Simulation summary

- GdCuGe [P6₃/mmc, #194], (11-20)-oriented surface, 8.4 Å film: HSE06 calculated energy gap 0.00 eV
- Nb₂VC₂ [C2/m, #12]: r²SCAN+D3(BJ)-ATM+SOC E_f -0.65 eV atom⁻¹